[ωB97M-V/SMD//B3LYP-D4] Si-O scission by OH⁻(aq) in SiF₃-OGa(OH)₂(H₂O) (Ga silicate cluster), with 3 extra explicit water molecules and 1 M etchant, via an associative route (remark: this method missed its lab check; the change with temperature is unreliable; the vibrations don't confirm a saddle; the metal has fewer neighbors than in many solids, so may react far more easily than its film; the metal may hold too few waters; forms with a further bridge, which can be much lower, were left out): Gibbs energy barrier at 80 °C (largest rise from the reactants or any minimum reached first) = 33.8 kJ/mol, log10 of the Eyring rate per bond in s⁻¹ (80 °C, 1 mol/L of etchant) = 7.9
[ωB97M-V/SMD//B3LYP-D4] Ti-O bond scission by aqueous HF₂⁻ in Ti(OH)₃-OSi(OH)₃ (a model cluster for Ti silicate), 3 additional explicit H₂O, etchant at 1 mol L⁻¹, path starting with binding of the new group at the metal center (remark: this method missed its lab check; the change with temperature is unreliable; the metal has fewer neighbors than in many solids, so may react far more easily than its film; the metal may hold too few waters; ωB97M-V's barriers on metals are below measured ones; forms with a further bridge, which can be much lower, were left out): Gibbs energy barrier at 80 °C (largest rise from the reactants or any minimum reached first) = 35.7 kJ/mol, log10 of the Eyring rate per bond in s⁻¹ (80 °C, 1 mol/L of etchant) = 7.6
[ωB97M-V/SMD//B3LYP-D4] the aqueous oxidation of the Si-H bond of Si(SiH3)2(OH)-H (a cluster model of silicon) by H2O2 with F⁻, 3 further explicit waters, etchant at 1 mol/L, its parts already together, multistep oxidation (remark: this method missed its lab check; the change with temperature is unreliable): Gibbs energy barrier at 80 °C (largest rise from the reactants or any minimum reached first) = 104.4 kJ/mol, log10 of the Eyring rate per bond in s⁻¹ (80 °C, 1 mol/L of preassociated etchant) = -2.6
[ωB97M-V/SMD//B3LYP-D4] aqueous Si(GeH₃)(OH)₂-GeH₃ + HF reaction (Si–Ge cleavage, SiGe cluster model), with 4 extra explicit water molecules and 1 M etchant, via an associative route (remark: this method missed its lab check; the change with temperature is unreliable; ωB97M-V's barriers for Ge and SiGe are far above those from measured etch rates): Gibbs energy barrier at 80 °C (largest rise from the reactants or any minimum reached first) = 65.0 kJ/mol, log10 of the Eyring rate per bond in s⁻¹ (80 °C, 1 mol/L of etchant) = 3.2
[ωB97M-V/SMD//B3LYP-D4] Si–O bond scission in Si(CH₃)(OH)₂-OSiH₃, a molecular model of low-k organosilicate glass, via acidic hydrolysis with H₃O⁺ in water, cluster-continuum, 1 added explicit waters, etchant at 1 M, addition–elimination via an adduct (remark: this method missed its lab check; the change with temperature is unreliable; with so few waters the barrier may be far off): Gibbs energy barrier at 80 °C (largest rise from the reactants or any minimum reached first) = 86.0 kJ/mol, log10 of the Eyring rate per bond in s⁻¹ (80 °C, 1 mol/L of etchant) = 0.1, Gibbs energy barrier at 160 °C (largest rise from the reactants or any minimum reached first) = 98.0 kJ/mol, log10 of the Eyring rate per bond in s⁻¹ (160 °C, 1 mol/L of etchant) = 1.1
[ωB97M-V/SMD//B3LYP-D4] OH⁻-induced Si–C bond scission in Si(CH₃)(OH)₂–CH₃ (low-k OSG cluster model) in aqueous solution, with 3 extra explicit water molecules and 1 M etchant, via an associative route (remark: this method missed its lab check; the change with temperature is unreliable; B3LYP-D4 and ωB97M-V disagree, so the saddle may be misplaced): Gibbs energy barrier at 80 °C (largest rise from the reactants or any minimum reached first) = 143.4 kJ/mol, log10 of the Eyring rate per bond in s⁻¹ (80 °C, 1 mol/L of etchant) = -8.3
[ωB97M-V/SMD//B3LYP-D4] HfF₃-NHHf(OH)₃ + HF/H₃O⁺ reaction (aq, Hf–N cleavage, cluster model of oxidized Hf nitride surface), 3 extra explicit H2O, [preassociated etchant] = 1 M, via initial coordination of the entering group to the metal (remark: this method missed its lab check; the change with temperature is unreliable; the metal has fewer neighbors than in many solids, so may react far more easily than its film; the metal may hold too few waters; ωB97M-V's barriers on metals are below measured ones; forms with a further bridge, which can be much lower, were left out): Gibbs energy barrier at 80 °C (largest rise from the reactants or any minimum reached first) = 47.8 kJ/mol, log10 of the Eyring rate per bond in s⁻¹ (80 °C, 1 mol/L of preassociated etchant) = 5.8
[ωB97M-V/SMD//B3LYP-D4] the aqueous cleavage of the Si-P bond of Si(OH)3-PH2 (a cluster model of phosphorus-doped silicon) by OH⁻, 3 further explicit waters, etchant at 1 mol/L, associative path (remark: this method missed its lab check; the change with temperature is unreliable): Gibbs energy barrier at 80 °C (largest rise from the reactants or any minimum reached first) = 53.4 kJ/mol, log10 of the Eyring rate per bond in s⁻¹ (80 °C, 1 mol/L of etchant) = 5.0
[ωB97M-V/SMD//B3LYP-D4] hydrolysis of the Mo–O bond in the MoO₃ cluster model MoO₂(OH)-OMoO₂OH by H2O in aqueous solution, 1 extra explicit H2O, pure water, hydrolysis (remark: this method missed its lab check; the change with temperature is unreliable; the metal has fewer neighbors than in many solids, so may react far more easily than its film; the metal may hold too few waters; ωB97M-V's barriers on metals are below measured ones; forms with a further bridge, which can be much lower, were left out): Gibbs energy barrier at 80 °C (largest rise from the reactants or any minimum reached first) = 45.6 kJ/mol, log10 of the Eyring rate per bond in s⁻¹ (80 °C, in pure water) = 6.1, Gibbs energy barrier at 160 °C (largest rise from the reactants or any minimum reached first) = 59.3 kJ/mol, log10 of the Eyring rate per bond in s⁻¹ (160 °C, in pure water) = 5.8
[ωB97M-V/SMD//B3LYP-D4] aqueous cleavage of the Zn-O bond of Zn(OH)(H2O)2-OZn(OH)(H2O)2 (a cluster model of an oxide of In, Ga, Zn or Sn, such as IGZO or ITO) by HO2⁻ (keeping its O-O bond), 3 additional explicit H₂O, etchant at 1 mol L⁻¹, path starting with binding of the new group at the metal center (remark: this method missed its lab check; the change with temperature is unreliable; the metal has fewer neighbors than in many solids, so may react far more easily than its film; the metal may hold too few waters; ωB97M-V's barriers on metals are below measured ones; forms with a further bridge, which can be much lower, were left out): Gibbs energy barrier at 80 °C (largest rise from the reactants or any minimum reached first) = 28.3 kJ/mol, log10 of the Eyring rate per bond in s⁻¹ (80 °C, 1 mol/L of etchant) = 8.7
[ωB97M-V/SMD//B3LYP-D4] Cd(OH)(H₂O)₂-SH + H₂O₂ reaction in water (Cd–S bond oxidation, cluster model of CdS), multistep oxidation in 1 M etchant with 3 extra explicit solvent waters (remark: this method missed its lab check; the change with temperature is unreliable; probably too high, as this functional overestimates saddles with a long O-O bond; the metal has fewer neighbors than in many solids, so may react far more easily than its film; the metal may hold too few waters; ωB97M-V's barriers on metals are below measured ones): Gibbs energy barrier at 80 °C (largest rise from the reactants or any minimum reached first) = 132.4 kJ/mol, log10 of the Eyring rate per bond in s⁻¹ (80 °C, 1 mol/L of etchant) = -6.7
[ωB97M-V/SMD//B3LYP-D4] attack of aqueous F⁻, accompanied by NH₄⁺, on SiGe (modeled by the SiH₂(OH)-GeH₃ cluster) with rupture of the Si–Ge bond, 3 extra explicit H2O, [preassociated etchant] = 1 M, associative mechanism (remark: this method missed its lab check; the change with temperature is unreliable; ωB97M-V's barriers for Ge and SiGe are far above those from measured etch rates): Gibbs energy barrier at 80 °C (largest rise from the reactants or any minimum reached first) = 47.2 kJ/mol, log10 of the Eyring rate per bond in s⁻¹ (80 °C, 1 mol/L of preassociated etchant) = 5.9
[ωB97M-V/SMD//B3LYP-D4] aqueous acid attack by H₃O⁺ on cluster-modeled GeO₂ (Ge(OGeH₃)(OH)₂-OGeH₃) with hydrolytic Ge-O bond rupture, with 3 extra explicit water molecules and 1 M etchant, via an associative route (remark: this method missed its lab check; the change with temperature is unreliable; probably too high, as the hydronium must stay beside the bond): Gibbs energy barrier at 80 °C (largest rise from the reactants or any minimum reached first) = 59.9 kJ/mol, log10 of the Eyring rate per bond in s⁻¹ (80 °C, 1 mol/L of etchant) = 4.0, Gibbs energy barrier at 160 °C (largest rise from the reactants or any minimum reached first) = 78.2 kJ/mol, log10 of the Eyring rate per bond in s⁻¹ (160 °C, 1 mol/L of etchant) = 3.5
[ωB97M-V/SMD//B3LYP-D4] aqueous acid attack by H₃O⁺ on cluster-modeled Sc₂O₃ (Sc(OH)₂(H₂O)-OSc(OH)₂(H₂O)) with hydrolytic Sc-O bond rupture, microsolvated by 3 additional H2O, c(etchant) = 1 mol/L, bond hydrolysis (remark: this method missed its lab check; the change with temperature is unreliable; the metal has fewer neighbors than in many solids, so may react far more easily than its film; the metal may hold too few waters; ωB97M-V's barriers on metals are below measured ones; forms with a further bridge, which can be much lower, were left out): Gibbs energy barrier at 80 °C (largest rise from the reactants or any minimum reached first) = 51.6 kJ/mol, log10 of the Eyring rate per bond in s⁻¹ (80 °C, 1 mol/L of etchant) = 5.2, Gibbs energy barrier at 160 °C (largest rise from the reactants or any minimum reached first) = 54.3 kJ/mol, log10 of the Eyring rate per bond in s⁻¹ (160 °C, 1 mol/L of etchant) = 6.4
[ωB97M-V/SMD//B3LYP-D4] breaking of the Si-Ge bond in a cluster model of SiGe, SiH₂(OH)-GeH₃, on reaction with NH₂O⁻ in the aqueous phase, with 3 extra explicit water molecules and 1 M etchant, via an associative route (remark: this method missed its lab check; the change with temperature is unreliable; ωB97M-V's barriers for Ge and SiGe are far above those from measured etch rates): Gibbs energy barrier at 80 °C (largest rise from the reactants or any minimum reached first) = 31.9 kJ/mol, log10 of the Eyring rate per bond in s⁻¹ (80 °C, 1 mol/L of etchant) = 8.1
[ωB97M-V/SMD//B3LYP-D4] the aqueous cleavage of the Ge-O bond of Ge(OH)F2-OSiH3 (a cluster model of SiGe's oxide) by H3PO4, 3 further explicit waters, etchant at 1 mol/L, associative path (remark: this method missed its lab check; the change with temperature is unreliable): Gibbs energy barrier at 80 °C (largest rise from the reactants or any minimum reached first, even off the path) = 36.9 kJ/mol, log10 of the Eyring rate per bond in s⁻¹ (80 °C, 1 mol/L of etchant) = 7.4, Gibbs energy barrier at 160 °C (largest rise from the reactants or any minimum reached first, even off the path) = 45.3 kJ/mol, log10 of the Eyring rate per bond in s⁻¹ (160 °C, 1 mol/L of etchant) = 7.5
[ωB97M-V/SMD//B3LYP-D4] the aqueous cleavage of the Ge-Ge bond of GeH(GeH3)(OH)-GeH3 (a cluster model of germanium) by NH2O⁻, 3 further explicit waters, etchant at 1 mol/L, associative path (remark: this method missed its lab check; the change with temperature is unreliable; ωB97M-V's barriers for Ge and SiGe are far above those from measured etch rates): Gibbs energy barrier at 80 °C (largest rise from the reactants or any minimum reached first) = 82.2 kJ/mol, log10 of the Eyring rate per bond in s⁻¹ (80 °C, 1 mol/L of etchant) = 0.7